Calculated properties

We ran PET-MAD-S 1.6 (machine-learned potential) on a neutral Ag vacancy (site 3 of 3) in MgY4Ag5 (P4/mmm) (40-atom cell, from the pure elements) and found that its E_form is 1.3 eV.

When a neutral vacant In site in intermetallic RhPdCuIn (F4̄3m) (relative to the pure elements, supercell of 32 atoms) is calculated with LDA (remark: doubtful), the E_form is 3.8 eV.

We ran r2SCAN on neutral interstitial N in intermetallic Mg₂Au₄AgZn (P4/mmm) (relative to the pure elements, supercell of 32 atoms) (remark: doubtful) and found that its E_form is 2.0 eV.

We ran HSE06 on a neutral native Al interstitial in Al₇AsGaN₇ (Pm) (relative to the pure elements, supercell of 32 atoms) (remark: doubtful: it includes the strain energy of another functional's geometry) and found that its E_form is 5.4 eV.

When a neutral vacant Zn site (11-fold site) in intermetallic Cu₅Zn₆ (Immm) (33-site supercell, μ_Cu at the Cu-rich limit) is calculated with r2SCAN (remark: doubtful), the E_form is 1.3 eV.

We ran LDA on a neutral Ta vacancy in Sr3Ta4O12 (Im-3) (38-atom cell, from the pure elements) (remark: doubtful: it includes the strain energy of another functional's geometry) and found that its E_form is 7.5 eV.

When a neutral vacant Sr site in Sr₂MnWO₆ (strontium manganese tungsten oxide) (P2₁/c) (relative to the pure elements, supercell of 40 atoms) is calculated with r²SCAN+rVV10 (remark: not the ground state), the E_form is 5.7 eV.

When a neutral O vacancy (next to 2 Sc) in Ba3Sc2ZrO9 (P-3m1) (30-atom cell, from the pure elements) is calculated with MACE-MPA-0 (machine-learned potential), the E_form is -0.3 eV.

We ran r2SCAN on neutral interstitial B in intermetallic Mn₂Fe₂Co (I4/mmm) (relative to the pure elements, supercell of 25 atoms) (remark: doubtful: the cells may be in different spin or electronic states, so their differences needn't come from the stated change) and found that its E_form is 0.1 eV.

We ran PET-OMat-S (machine-learned potential) on a neutral vacant Sb site (next to 2 Ga and 2 In) in As₂Ga₃InSb₂ (Pmm2) (relative to the pure elements, supercell of 32 atoms) and found that its E_form is 1.4 eV.

We ran rMS-RPBEl on neutral antisite Fe on the B sublattice (site 1 of 3) in HfFeB₄ (hafnium iron boride) (Cmmm) (relative to the pure elements, supercell of 24 atoms) (remark: doubtful: it includes the strain energy of another functional's geometry) and found that its E_form is 3.5 eV.

We ran MACE-MPA-0 (machine-learned potential) on a neutral vacant Zr site (site 1 of 2) in CHf₃N₄Zr₂ (R3m) (relative to the pure elements, supercell of 30 atoms) and found that its E_form is 2.5 eV.

When neutral interstitial Ar in Y₂Pd₅Si₂ (yttrium palladium silicide) (P4/mmm) (relative to the pure elements, supercell of 36 atoms) is calculated with PBEsol, the E_form is 7.7 eV.

When a neutral Cd-on-Zn antisite (site 3 of 5) in MgCdZn5O7 (R3m) (42-atom cell, from the pure elements) is calculated with AM05 (remark: doubtful: it includes the strain energy of another functional's geometry), the E_form is 1.0 eV.

When a neutral vacant Al site (8-fold site) in intermetallic Y₂Pt₄NiAl₃ (P4̄m2) (relative to the pure elements, supercell of 30 atoms) is calculated with PET-OMat-S (machine-learned potential), the E_form is 2.0 eV.

When a neutral Bi-on-Se antisite (site 5 of 6) in KP2BiSe6 (P21) (40-atom cell, from the pure elements) is calculated with HSE06, the E_form is 1.6 eV.